Simulation summary

CdMgO4Zn2 [Pm, #6]; DFT (PBEsol); shortest distance from Mg to its first shell of neighbours: 1.927 Å; longest distance from Mg to its first shell of neighbours: 1.998 Å
Ag3Al2Co2 [C2/m, #12], -1.6% isotropic strain within the (001) plane; r2SCAN meta-GGA; volume: 14 Å³/atom
SSeW3 [Cmcm, #63]; DFT-LDA (remark: doubtful); density of states within about 0.2 eV of the Fermi level: 0.698 states/eV per atom
LaN2OTa [Fmmm, #69], initial space group C2/m; MACE-MPA-0 (machine-learned potential); energy relative to the Fmmm structure: 0.000 meV/atom
BaFeLaO6Sn [Pc, #7]; HSE06 hybrid DFT (remark: not the ground state); elastic Debye temperature: 476.1 K
AlBa2Ni2 [Immm, #71]; BEEF-vdW; volume: 27 Å³/atom
Sc3FeGa3Ge2 [P-62m]; SevenNet-l3i5 (machine-learned potential); bulk modulus: 98 GPa
RbPbBi [P63mc], +1% biaxial strain in the (11-20) plane; HSE06 hybrid DFT; volume: 44 Å³/atom